DFT results

formula  space group  system  functional  remark  result
wurtzite BeO  P63mc  B on Be's site, net spin 1 μB at charge -2 and 0 μB at charge -3, in a metastable form at charge -2  HISS  one charge is never the lowest (negative U)  mass-weighted displacement ΔQ between the charge states (-2/-3) 4.26 amu^½ Å; largest displacement of an atom between the charge states (-2/-3) 0.74 Å
zincblende gallium arsenide  -  complex of N at the As position and the As vacancy, total magnetic moment 0 μB for q = +1 and 1 μB for q = 0  HISS  one charge is never the lowest (negative U)  mass-weighted displacement ΔQ between the charge states (+1/0) 4.56 amu^½ Å; largest displacement of an atom between the charge states (+1/0) 0.50 Å
cubic boron nitride  -  Co at the B position, total magnetic moment 1 μB for q = +1 and 2 μB for q = 0  DD-r²SCAN  -  mass-weighted displacement ΔQ between the charge states (+1/0) 0.75 amu^½ Å; largest displacement of an atom between the charge states (+1/0) 0.09 Å
HfSiO4  I41/amd  Sc on Hf's site, net spin 2 μB at charge +1 and 1 μB at charge 0  HSE06  the same atoms are lower as another defect  mass-weighted displacement ΔQ between the charge states (+1/0) 2.44 amu^½ Å; largest displacement of an atom between the charge states (+1/0) 0.15 Å
corundum (alumina)  -  Fe interstitial defect, total spin moment of 0 μB in the +2 charge state and 1 μB in the +1 charge state, with a metastable structure in the +1 charge state  DD-r²SCAN  the spin is unsure; a lower electronic state was found  mass-weighted displacement ΔQ between the charge states (+2/+1) 1.36 amu^½ Å; largest displacement of an atom between the charge states (+2/+1) 0.15 Å
4H-silicon carbide  P6$_{3}$mc  complex of As at the Si position and a H interstitial defect, k-type Si site, M = 0 μB (q = +2), M = 1 μB (q = +1), metastable structure at q = +2  r²SCAN  one charge is never the lowest (negative U); the pair isn't bound at some charges  mass-weighted displacement ΔQ between the charge states (+2/+1) 2.62 amu^½ Å; largest displacement of an atom between the charge states (+2/+1) 1.91 Å
wurtzite ZnO  P63mc  Te on O's site, net spin 0 μB at charge +6 and 1 μB at charge +5  HISS  the same atoms are lower as another defect; it has rearranged away from the named sites; one charge is never the lowest (negative U); an unsure charge correction  mass-weighted displacement ΔQ between the charge states (+6/+5) 14.20 amu^½ Å; largest displacement of an atom between the charge states (+6/+5) 0.97 Å
disilicon dinitride oxide (Si$_{2}$N$_{2}$O)  Cmc2$_{1}$  O on the N site, total magnetic moment 1 μB for q = -2 and 0 μB for q = -3  HSE06  one charge is never the lowest (negative U)  mass-weighted displacement ΔQ between the charge states (-2/-3) 4.85 amu^½ Å; largest displacement of an atom between the charge states (-2/-3) 0.71 Å
rutile titanium dioxide  P4$_{2}$/mnm  Mn at the Ti position, total magnetic moment 3 μB for q = 0 and 4 μB for q = -1  DD-r²SCAN  depends on the cell's size  mass-weighted displacement ΔQ between the charge states (0/-1) 3.08 amu^½ Å; largest displacement of an atom between the charge states (0/-1) 0.16 Å
2H-MoS2  P63/mmc  interstitial H, net spin 0 μB at charge +1 and 1 μB at charge 0  HSE06  -  mass-weighted displacement ΔQ between the charge states (+1/0) 2.21 amu^½ Å; largest displacement of an atom between the charge states (+1/0) 1.10 Å
α-quartz silica  P3$_{2}$21  complex of N at the O position and a Li interstitial defect, total magnetic moment 1 μB for q = +1 and 0 μB for q = 0  HISS  -  mass-weighted displacement ΔQ between the charge states (+1/0) 1.90 amu^½ Å; largest displacement of an atom between the charge states (+1/0) 0.22 Å
β-silicon nitride  -  complex of the N vacancy and a H interstitial defect, N site surrounded by 3 Si atoms averaging 1.74 Å away, m$_{tot}$(q = 0) = 0 μB, m$_{tot}$(q = -1) = 1 μB, q = 0 not in its ground-state configuration  HISS  one charge is never the lowest (negative U)  mass-weighted displacement ΔQ between the charge states (0/-1) 2.57 amu^½ Å; largest displacement of an atom between the charge states (0/-1) 0.65 Å
diamond cubic Si  Fd-3m  Zn on Si's site next to interstitial Cu, net spin 2 μB at charge +1 and 1 μB at charge 0  HISS  the spin is unsure  mass-weighted displacement ΔQ between the charge states (+1/0) 1.66 amu^½ Å; largest displacement of an atom between the charge states (+1/0) 0.15 Å
cubic Y2O3  Ia-3  Al on Y's site, on the Y site with 6 O neighbours at a mean 2.28 Å, net spin 0 μB at charge 0 and 1 μB at charge -1  r²SCAN  -  mass-weighted displacement ΔQ between the charge states (0/-1) 2.69 amu^½ Å; largest displacement of an atom between the charge states (0/-1) 0.14 Å
interstitial O near the interface of Hf0.5Zr0.5O2/SiO2 on Si(001)  -  1.5 Å into the amorphous SiO2 from interface 3, the second interface of SiO2 with Hf0.5Zr0.5O2, bonded to 1 O + 1 Si at charge 0, bonded to 2 Si at charge -2  HSE06  one site in one model; one charge is only metastable; not converged with the cell's size; this method missed its lab check; includes rebonding  mass-weighted displacement ΔQ between the charge states (0/-2) 14.2 amu^½ Å
monoclinic HfO2  P21/c  Lu on Hf's site next to Lu on Hf's site, net spin 1 μB at charge -1 and 0 μB at charge -2, in a metastable form at charge -2  DD-r²SCAN  one charge is never the lowest (negative U); the pair isn't bound at some charges  mass-weighted displacement ΔQ between the charge states (-1/-2) 3.52 amu^½ Å; largest displacement of an atom between the charge states (-1/-2) 0.19 Å